Computed values

compound  space group  case  method  remark  result
BaAl2S2Se2  Cccm, #66  -  SCAN  doubtful: it includes the strain energy of another functional's geometry  heat of formation -1.63 eV per atom
Hf3Te2  I4/mmm, #139  +0.75% (001) biaxial strain  rVV10  -  atomic volume 25.9 A^3/atom
ordered Hf1.5Zr0.5NbN3  P-6m2, #187  -  MACE-MPA-0 (machine-learned potential)  -  stiffness matrix element C44 145.0 GPa; ν (Hill average) 0.272; polycrystalline longitudinal elastic wave velocity v_l 6.855 km/s; S-wave velocity of the polycrystalline material 3.840 km/s; elastic Debye temperature θ_D 565.4 K
CaZn5As4  P-3m1, #164  -  PET-MAD-S 1.6 (machine-learned potential)  -  heat of formation -0.45 eV per atom
Ti2MoRu9  P-3m1, #164  -  r2SCAN meta-GGA  without LO-TO splitting  top zone-centre optical mode 226 cm⁻¹
YAuSi  P-6m2, #187  -  RPA@r2SCAN  doubtful: it includes the strain energy of another functional's geometry  heat of formation -0.81 eV per atom
BaMgB2O5  C2, #5  -1% (100) biaxial strain  r2SCAN meta-GGA  -  strain energy 0.942 meV per atom; ⟨σ_∥⟩ (tension positive) -1.163 GPa
RhGe2  Fm-3m, #225  lattice fixed to that of RhSn2  DFT (PBEsol)  without LO-TO splitting  top zone-centre optical mode 82 cm⁻¹
SrFe2S4  I4/m, #87  lattice fixed to that of BaFe2S4  MS-PBEl  -  net magnetization 0.00 μB per atom
Y2Rh  Fm-3m, #225  -  vdW-DF-C09  -  heat of formation -0.53 eV per atom
ordered InSe0.75S0.25  R3m, #160  P = 2 GPa  DFT-LDA  -  atomic volume 25.9 A^3/atom
strontium titanate  R-3, #148  (10-10) biaxial strain, ε_∥ = +3%, ε_⊥ = 0  DFT (PBEsol)  -  strain energy 19.02 meV per atom; ⟨σ_∥⟩ (tension positive) 7.313 GPa
CoPdAgIn  Pmmm, #47  strained +1.5% in shear between [001] and [010]  DFT-LDA  doubtful: it relaxed to a cell whose proportions differ from the given one's by over 8%  net magnetization 0.21 μB per atom
La3LuS4  Cmmm, #65  -  r2SCAN meta-GGA  -  heat of formation -2.35 eV per atom
PdSnSb2  Cmmm, #65  -  DFT (PBEsol)  -  atomic volume 24.1 A^3/atom
B3PAsSb  Cm, #8  -  r2SCAN meta-GGA  -  reciprocal of the direction-averaged inverse hole effective mass 0.238 m0
HfCuAg3Zn  R3m, #160  -  DFT-LDA  -  density of states within about 0.2 eV of the Fermi energy 0.281 states/eV per atom
Hg2Cd4SeTe5  P3m1, #156  -  Stillinger-Weber (force field)  without LO-TO splitting  top zone-centre optical mode 218 cm⁻¹
BaSeSO6  R3, #146  -  HSE06+D3  -  calculated bandgap energy 5.50 eV
TaCo2Al  Fm-3m  -  SevenNet-0 (machine-learned potential)  -  atomic volume 13.2 A^3/atom
ordered Sc0.5Al0.5N  R-3m, #166  uniaxially strained by -2.4% along [11-20], zero transverse strain  r2SCAN meta-GGA  -  mean NN distance 2.087 Å; distance from aluminum to the closest atom in its first coordination shell 2.054 Å; distance from Al to its farthest first-shell neighbor 2.093 Å
Si2GeGa  Cm  -  PET-OMAD-S (machine-learned potential)  doubtful: it relaxed to a cell whose proportions differ from the given one's by over 8%  atomic volume 18.1 A^3/atom
Sr2NiCu  R3m, #160  -  r2SCAN meta-GGA  without LO-TO splitting  top zone-centre optical mode 197 cm⁻¹
SrAg2S2  P-3m1, #164  -  WC  -  atomic volume 21.4 A^3/atom